Computed values

When MoO2 [Pbcn] is calculated with r²SCAN, the magnetic moment per atom is 0.0 Bohr magnetons per atom. When Mg11GeSe8S4 [R-3m] is calculated with r²SCAN, the heat of formation is -1.4 eV atom⁻¹. We ran r2SCAN+rVV10 on Be3W3H16C4O12 [P-43n] and found that its heat of formation is -1.3 eV atom⁻¹. When the (101) face of titanium molybdenum nitride TiMoN2 [Imm2] is calculated with r²SCAN, the surface formation energy is 3.0 J/m^2. When the Sc-Hf-Zn compound Sc18Hf4Zn41 [P1] is calculated with r²SCAN, the atomic volume is 17 A^3/atom. We ran r²SCAN on La2PF2 [P-3m1] and found that its atomic volume is 21 A^3/atom. We ran r²SCAN on the potassium barium copper sulfide KBa3Cu8S8 [Pm] and found that its magnetic moment per atom is 0.0 Bohr magnetons per atom. When Ag2Sc2SF6 [Fd-3m] is calculated with HSE, the calculated lowest direct bandgap is 3.36 eV and the calculated band gap including spin-orbit coupling is 3.27 eV. We ran HSE on ordered WSe1.5S0.5 [P63/mmc] and found that its calculated band gap E_g is 1.7 eV. When Ti3P-type Ta3Si is calculated with r²SCAN, the heat of formation is -0.5 eV atom⁻¹. In the lab, it shows a formation enthalpy of -36.9 kcal/mol (298 K). We ran r²SCAN on CsTlZnB2O5 [P-1] and found that its bulk modulus B_0 is 25 GPa. When Ta3AsS3 [P63/m] is calculated with r²SCAN, the atomic volume is 20 A^3/atom. When the Y-Zr-Re-Os compound YZrRe3Os [R3m] is calculated with r²SCAN, the magnetic moment per atom is 0.0 Bohr magnetons per atom. We ran r2SCAN, of the electrons alone, at long wavelengths on the yttrium bismuth scandium oxide Y2BiScO6 [R-3] and found that its double refraction is 0.087 and its optical refractive index is 2.164. When the rubidium zinc gallium sulfide RbZn3GaS5 [P2221] is calculated with r²SCAN, the bulk modulus B_0 is 56 GPa. When the (001) face of palladium boride Pd6B [C2/c] is calculated with r2SCAN+rVV10, the surface formation energy is 1.8 J/m^2. We ran r²SCAN on YSc2Mo4Ge2Si2 [Immm] and found that its calculated density is 6.53 g cm⁻³, its cohesive energy of the solid is 5.28 eV atom⁻¹ and its electronic density of states at the Fermi level N(E_F) is 0.561 per eV per atom. When the (111) face of potassium sodium antimonide KNa2Sb [Fm-3m] is calculated with r2SCAN+rVV10, the ionization energy is 2.2 eV. When the magnesium zinc beryllium telluride Mg2ZnBeTe4 [I-4] is calculated with r²SCAN, the calculated density is 4.47 g cm⁻³, the formation energy with respect to competing phases is 27 meV per atom and the cohesive energy of the solid is 2.98 eV atom⁻¹. When Cu2Nb2Se3S [P21/c] is calculated with HSE, the calculated band gap E_g is 0.3 eV. We ran r²SCAN on the Ca-La-Pb compound CaLaPb6 [Fm-3m] and found that its magnetic moment per atom is 0.0 Bohr magnetons per atom. We ran r2SCAN+rVV10 on Ba2AgC12Bi2 [Pmma] and found that its calculated density is 5.07 g cm⁻³, its formation energy with respect to competing phases is 105 meV per atom, its cohesive energy of the solid is 6.35 eV atom⁻¹ and its electronic density of states at the Fermi level N(E_F) is 0.20 per eV per atom. We ran r²SCAN on the aluminum zirconium nitride AlZr6N8 [Fm-3m] and found that its calculated band gap E_g is 0.0 eV. When the (310) face of Y-Ag compound Y5Ag2 [C2/c] is calculated with r²SCAN, the work function φ is 3.3 eV. We ran r²SCAN on the (111) face of Fe-Pt-Al compound Fe2Pt3Al [P2/m] and found that its surface formation energy is 1.7 J/m^2. We ran r2SCAN+rVV10 on CsK3AcBi3S8 [R-3m] and found that its heat of formation is -1.2 eV atom⁻¹. We ran r²SCAN on the (10-1) surface of TlSbO4 [P21/c] and found that its surface formation energy is 1.0 J/m^2. We ran r2SCAN0 on the platinum aluminum fluoride PtAl7F24 [C2/m] (remark: the magnetic order is undecided) and found that its magnetic moment per atom is 0.0 Bohr magnetons per atom. When GeP2S6 [R3] is calculated with r2SCAN+rVV10, the interlayer sliding barrier is 1.29 meV Å⁻² and the interlayer sliding barrier (at the harder gap if there are two) is 1.29 meV Å⁻². When Li3Ca9Nd3Mg34Zn9 [R3m] is calculated with r²SCAN, the atomic volume is 24 A^3/atom. We ran r2SCAN+rVV10 on the (012) face of thallium copper vanadium telluride Tl2CuVTe4 [Fddd] and found that its surface formation energy is 0.2 J/m^2. We ran r²SCAN on the barium indium oxide Ba2In2O5 [I4122] and found that its calculated density is 6.46 g cm⁻³, its formation energy with respect to competing phases is 55 meV per atom and its cohesive energy of the solid is 4.83 eV atom⁻¹.